Computed values

According to r2SCAN, TbPd2Cu3 in P6/mmm has a shear modulus G of 54 GPa and an E of 142 GPa.
At the r2SCAN level, the scandium gallium sulfide Sc3GaS in Pnma shows a shear modulus G of 50 GPa and an E of 125 GPa.
At the r2SCAN level, the Fe-Ni compound Fe4Ni3 in I4/mmm shows a shear modulus G of 61 GPa and an E of 165 GPa.
According to r2SCAN, the tantalum silicide Ta6Si5 in Ibam has a shear modulus G of 118 GPa and an E of 300 GPa.
At the r2SCAN level, CaSnGeO5 in P-1 shows a shear modulus G of 56.4 GPa and an E of 145 GPa.
At the r2SCAN level, the strontium hafnium nitride Sr7HfN6 in Pbcn shows a shear modulus G of 30 GPa and an E of 76 GPa.
According to r2SCAN, UFe2Si2 in I4/mmm has a shear modulus G of 37 GPa and an E of 100 GPa.
At the r2SCAN+rVV10 level, the cesium beryllium phosphide CsBe4P3 in P4/mmm shows a shear modulus G of 47 GPa and an E of 111 GPa.